Calculated properties

| formula | space group | theory | bulk modulus [GPa] |
|---|---|---|---|
| tetragonal Ba4Ge | I4/m, No. 87 | PET-OMAD-S (machine-learned potential) | 11 |
| Rb2PdH6 | Fm-3m | PBEsol0 | 16 |
| trigonal ordered Zn0.5Hg0.5Se0.5Te0.5 | P3m1, No. 156 | PET-MAD-S 1.6 (machine-learned potential) | 47 |
| tetragonal Ni3Fe | I4/mmm, No. 139 | CHGNet 0.3.0 (machine-learned potential) | 124 |
| monoclinic NaLi2Y3S6 | C2/m, No. 12 | DFT-PBEsol | 50 |
| orthorhombic Zr2CrMnFe2 | Cmcm, No. 63 | DFT-PBEsol | 178 |
| orthorhombic YFeC2 | Amm2, No. 38 | SevenNet-0 (machine-learned potential) | 157 |
| orthorhombic Hg3STe2 | Imm2, No. 44 | DFT-PBEsol | 46 |
| MnAu2Ga | Fm-3m | MACE-MPA-0 (machine-learned potential) | 118 |
| monoclinic CaVI4 | P2/m, No. 10 | rev-vdW-DF2 | 17 |
| orthorhombic SrCaInN | Cmcm, No. 63 | SevenNet-l3i5 (machine-learned potential) | 38 |
| tetragonal Pd6AuCu | P4/mmm, No. 123 | EAM (force field) | 181 |
| C14H8Te2 | P21/c | rVV10 | 11 |
| tetragonal CdSc2O4 | P-42m, No. 111 | DFT-HSE06 | 82 |
| rhombohedral Ta3WS6 | R3, No. 146 | PET-OMat-S (machine-learned potential) | 129 |
| Hf4NiSb | P4/mcc | DFT-PBEsol | 129 |